Computed values

| Crystal | System | Method | Remark | Log10 of the equilibrium fractional coverage by the intact molecule, ignoring reactions (250 °C) |
|---|---|---|---|---|
| methylated a-SiO2 slab modeling SiOCH, bearing 2.8 Si-CH3 groups and 1.4 OH groups per nm² | CF3COOH adsorbed, 1.45 nm² supercell, gas pressure 10 Pa | transition-state theory on rev-vdW-DF2//r²SCAN+rVV10 | not checked against measurements; one patch of a glass that a learned potential made; the slab may have a lower form | -6.8 |